Calculated properties

S3SeTiV (Cm, monoclinic)
functional: hybrid DFT (HSE06)
remark: doubtful: it includes the strain energy of another functional's geometry
E_form: -1.2 eV per atom

In2Al2NSb3 (P3m1)
functional: PET-OMAD-S (machine-learned potential)
E_form: 0.1 eV per atom

CaNi2P4 (I4/mmm, tetragonal)
functional: SevenNet-0 (machine-learned potential)
E_form: -0.6 eV per atom

CInMo2 (P-6m2, hexagonal)
functional: hybrid DFT (HSE06)
E_form: 0.1 eV per atom

Pt4AgTi3Cu2 (Pmmm)
functional: DFT (r2SCAN)
E_form: -0.6 eV per atom

GeSeTe (C2/m, monoclinic)
functional: rev-vdW-DF2
E_form: -0.1 eV per atom

BaCaMgTe3 (Cmcm, orthorhombic)
functional: PET-MAD-S 1.6 (machine-learned potential)
E_form: -1.7 eV per atom

Ca3GeO (Imma, orthorhombic)
functional: DFT (LDA)
remark: doubtful: it includes the strain energy of another functional's geometry
E_form: -1.8 eV per atom

MoAlGe (P3212)
functional: DFT-PBEsol
E_form: -0.3 eV per atom

Ta5NbN6 (Imm2)
functional: vdW-DF3-opt2
remark: doubtful: it includes the strain energy of another functional's geometry
E_form: -1.4 eV per atom

BaCu2Sn2 (C2/m, monoclinic)
functional: rVV10
remark: doubtful: it includes the strain energy of another functional's geometry
E_form: -0.3 eV per atom

Ge3HfMg2O10 (Cm, monoclinic)
functional: DFT (r2SCAN)
E_form: -2.4 eV per atom

VZrCN (R3m)
functional: DFT-PBEsol
E_form: -1.1 eV per atom

CdLi2SSeSiTe2 (Cm, monoclinic)
functional: DFT (r2SCAN)
E_form: -0.8 eV per atom

InCu2Bi (Pmmn)
functional: SevenNet-0 (machine-learned potential)
E_form: 0.1 eV per atom

TaWMoP3 (R3)
functional: GAM
E_form: -0.4 eV per atom